Simulation summary

LDA run on YPb3 intermetallic in Pm-3m, no. 221, (111) surface plane, t_film = 14.1 Å finished: vacuum work function = 3.97 eV